First-principles data

Within r²SCAN, CrThS3 (space group Pnma) is found to have a gravimetric heat capacity at constant volume (298 K) of 0.300 J g⁻¹ K⁻¹.
SrMnPF (space group P4/nmm) (at 600 K) was studied in r²SCAN, where its ω at 50% κ$_{ph}$ accumulation equals 66 cm^-1 and its ω at 90% κ$_{ph}$ accumulation equals 153 cm^-1.
Within r²SCAN, SrTi$_{2}$O$_{5}$ (space group C2) is found to have a ΔE$_{f}$ of -3.39 eV/atom.
Within r²SCAN, MgHfIrAl (space group F-43m) is found to have a largest longitudinal piezoelectric stress constant of 1.40 C/m², a maximum longitudinal piezoelectric strain constant of 6.1 pC/N, a max. shear d coefficient of 10.6 pC/N, a magnitude of the hydrostatic piezoelectric strain constant of 0.0 pC/N, a longitudinal piezoelectric g constant maximised over direction of 19.9 mV m/N and a largest squared thickness coupling factor of 2.1 %.
GaAl$_{2}$(PO$_{4}$)$_{3}$ (space group C2) was studied in r²SCAN, where its refractive index for light polarized along the b axis equals 1.545, its refractive index n for polarisation along θ = 84° from z, φ = 0° from x equals 1.555 and its refractive index n for polarisation along θ = 6° from z, φ = 180° from x equals 1.560.
Hole carriers in sodium metathioborate (NaBS$_{2}$) (space group R$\bar{3}$c) was studied in r2SCAN + SOC, where its maximum PF/τ at 300 K equals 7.2 ×10¹⁰ W/(m K² s), its maximum PF/τ at 600 K equals 20 ×10¹⁰ W/(m K² s) and its maximum PF/τ at 900 K equals 29 ×10¹⁰ W/(m K² s).
CoCl$_{2}$·H$_{2}$O (space group Pna2$_{1}$) was studied in r2SCAN+U+rVV10 and HSE06, where its centre of the most intense infrared absorption band equals 3595 cm^-1, its intensity of the strongest IR band equals 1458 km/mol, its total integrated IR intensity equals 3884 km/mol and its highest infrared-active longitudinal optical mode frequency equals 3648 cm^-1.
Within r²SCAN, LiDyO2 (space group Pnma) (remark: 4f levels left out) is found to have a calculated min. direct gap of 5.32 eV.
Li$_{2}$MnF$_{5}$ (space group C2/c) was studied in r2SCAN+U, where its phonon free energy at 50 K equals 57 meV per atom, its phonon free energy at 100 K equals 55 meV per atom, its phonon free energy at 200 K equals 45 meV per atom, its phonon free energy at 298 K equals 27 meV per atom, its phonon free energy at 600 K equals -66 meV per atom and its phonon free energy at 1000 K equals -247 meV per atom.
Hole carriers in Ba$_{4}$PtO$_{6}$ (space group R$\bar{3}$c) was studied in HSE06 + SOC, where its maximum PF/τ at 300 K equals 4.2 ×10¹⁰ W/(m K² s), its maximum PF/τ at 600 K equals 6.2 ×10¹⁰ W/(m K² s) and its maximum PF/τ at 900 K equals 7.4 ×10¹⁰ W/(m K² s).
RbVBr$_{3}$ (space group P6$_{3}$cm) was studied in r2SCAN+U+rVV10, where its calculated band gap of the nonpolar reference structure equals 3.16 eV.
Within r2SCAN+U, BaMn(SeO$_{4}$)$_{2}$ (space group R$\bar{3}$) (600 K) is found to have a frequency below which phonons contribute 50% of κ$_{L}$ in 100 nm grains of 54 cm^-1 and a frequency below which phonons contribute 90% of κ$_{L}$ in 100 nm grains of 173 cm^-1.